First-principles data

1. Ba2CaTe3 in P-3m1: HSE06 theoretical E_gap 2.18 eV